DFT results

HISS gives the (111) surface of Ni8N (Fm-3m) (12.3 Å film) (remark: doubtful: this k-mesh is coarse for a metal) an electron work function of 4.51 eV.
SCAN+rVV10 gives magnesium cadmium selenide (MgCdSe2) (I-42d, no. 122) an electron effective mass of 0.17 m_e.